Calculated properties

| Crystal | Space group | Case | Method | Result |
|---|---|---|---|---|
| trigonal Sr2VSnS6 | P-3m1 | at 4.5 GPa | GGA-PBEsol | a 6.420 angstrom; c 5.663 angstrom; density 4.414 g/cm3; average nearest-neighbor distance ⟨dNN⟩ 2.564 angstrom |
| cubic KLaHfNbO6 | F-43m | at 4.5 GPa | GGA-PBEsol | a 8.033 angstrom; density 6.989 g/cm3; average nearest-neighbor distance ⟨dNN⟩ 2.158 angstrom; shortest Hf nearest-neighbour distance 2.035 angstrom; maximum distance from Hf to its first-shell neighbors 2.035 angstrom; relative change in volume ΔV/V0 -2.233 % |